DFT results

We ran r2SCAN on GdTa3O9 (P21/m, #11) and found that its magnitude of m_s(Gd) with SOC is 6.86 Bohr magnetons.
When Mo3FePtN (P213) is calculated with r2SCAN, the atomic volume is 13.0 Å3/atom.
We ran r²SCAN+rVV10 on La4GeSbN (Cmcm, #63) and found that its average net Bader charge per La atom is 1.40 e, its average net Bader charge per Ge atom is -2.00 e, its average net Bader charge per Sb atom is -1.83 e and its average net Bader charge per N atom is -1.78 e.
When LiAg2Br2Cl (Cmc21, #36) is calculated with r²SCAN+rVV10, the effective electron mass in the b direction is 0.34 m_e, the electron m* (∥ a) is 0.35 m_e and the effective electron mass in the c direction is 0.36 m_e.
When La2Rh3CuSn4 (P-4m2, #115) is calculated with r2SCAN, the real permittivity ε′ at 633 nm is -2.1 and the imaginary part of the dielectric constant at a wavelength of 633 nm is 12.
When Bi4As2Se3 (P-3m1) is calculated with r²SCAN+rVV10, the hole eff. mass (ab plane) is 0.24 m_e and the hole effective mass along c is 0.81 m_e.
When LaZnSbO (P4/nmm, #129) is calculated with r2SCAN, the density-of-states mass of conduction electrons is 0.31 m_e, the N_c at 300 K is 4.4e+18 cm^-3, the energy separation between the two lowest conduction bands is 1.23 eV, the m_h* is 0.35 m_e, the valence band DOS mass is 1.7 m_e and the VB effective density of states at 300 K is 5.8e+19 cm^-3.
When 189Os Mössbauer spectroscopy of OsP3O9 (P-1, #2) is calculated with r2SCAN, the average Mössbauer isomer shift with respect to the iridium-189 source is 2.59 mm/s.
When CaP7 (P21/c, #14) is calculated with HSE06, the theoretical direct gap E_g^dir is 1.89 eV and the theoretical E_g (with SOC) is 1.62 eV.
When RaGaSiH (P3m1, #156) is calculated with r2SCAN, the electron effective mass is 0.33 m_e.
We ran r2SCAN on Ca2Ni3AlGe4 (P-4m2, #115) and found that its 4p orbital population per Ge atom (occupied states) is 3.3 and its Ge 4p-band center vs. E_F (occupied states) is -3.29 eV.
When C18H14Te (C2/c, #15) is calculated with r²SCAN+rVV10, the hull distance is 285 meV atom⁻¹, the cohesive energy (E_coh) is 5.12 eV atom⁻¹, the density ρ is 1.75 g/cm³ and the formation energy with SOC is 0.149 eV atom⁻¹.
When HgOsCl6 (C2/c, #15) is calculated with r²SCAN+rVV10, the minimum osmium–chlorine bond distance d_min is 2.28 Å and the minimum mercury–chlorine bond distance d_min is 2.53 Å.
When Y2IrAuIn4 (Amm2) is calculated with r2SCAN, the minimum iridium–indium bond distance d_min is 2.74 Å, the minimum gold–indium bond distance d_min is 2.80 Å, the minimum yttrium–iridium bond distance d_min is 3.04 Å and the minimum yttrium–gold bond distance d_min is 3.05 Å.
When ZrVO2Cl2 (Pmm2, #25) is calculated with r²SCAN+U+rVV10 shifted to the HSE06 gap, the long-wavelength index of refraction is 2.03, the ion-clamped dielectric constant is 4.13, the n at 589 nm is 2.22, the Δn(λ → ∞) is 0.115, the birefringence at a wavelength of 589 nm is 0.108 and the direct-transition absorption onset at α = 1 × 10⁴ cm⁻¹ is 2.19 eV.
We ran r2SCAN on MgZnAl3 (P21/m, #11) and found that its plasma frequency ω_p is 7.07 eV, its Fermi-surface rms average of v_F is 9.24 ×10⁵ m/s, its figure of merit ρ_0λ is 9.80 ×10⁻¹⁶ Ω m², its plasma frequency along the direction where it is lowest is 6.62 eV, its largest principal plasma frequency is 7.67 eV and its ρ_0λ along the best axis is 8.50 ×10⁻¹⁶ Ω m².